Computed values

hydrogen-passivated Si(100)-2×1 surface with a single H on every dimer atom, B atom (in BCl2; bonded to 2 Cl, and to Si of the surface) of the adsorbed product of the step Si-H* + BCl3 → Si-BCl2* + HCl, coverage 0.85 per nm² by HSE06 ΔSCF on r2SCAN+rVV10 geometries (remark: not checked against measurements; the product may have lower forms; less sure, as electrons probably drifted into a level that the hole pulls down) => core-level B 1s binding-energy shift (relative to B bonded to 3 Cl in gaseous BCl3) -4.01 eV
zinc-blende SiGe, oxygen–boron defect pair (Oᵢ–B_Ge), an ordered alloy, charge -1, atom: B with 1 O at 1.41 Å and 3 Si at 2.09 Å, part of the defect by r2SCAN ΔSCF (remark: such values missed their lab check, which had only other elements; one k-point can split like atoms by about 0.3 eV) => core-level B 1s binding-energy shift (relative to B on Ge's site at charge -1) 0.81 eV, initial-state part of the B 1s shift (relative to B on Ge's site at charge -1) 0.40 eV, final-state (screening) part of the B 1s shift (relative to B on Ge's site at charge -1) 0.41 eV
cubic BAs in F-43m, vacancy of B next to interstitial H, charge -2, atom: B with 4 As at 2.05 to 2.08 Å, 3.4 Å from the defect by PBEsol ΔSCF on r2SCAN geometries (remark: such values missed their lab check, which had only other elements) => core-level B 1s binding-energy shift (relative to the perfect crystal) -0.93 eV
4H-SiC(0001):OH (all top Si atoms singly terminated), B atom (bonded to 3 F, and to O of the surface) of intact adsorbed BF3, coverage 1.02 per nm² by r2SCAN ΔSCF on r2SCAN+rVV10 geometries (remark: not checked against measurements; an idealized termination) => core-level B 1s binding-energy shift (relative to B bonded to 3 F in gaseous BF3) -3.51 eV, initial-state part of the B 1s shift (relative to B bonded to 3 F in gaseous BF3) -1.14 eV, final-state (screening) part of the B 1s shift (relative to B bonded to 3 F in gaseous BF3) -2.37 eV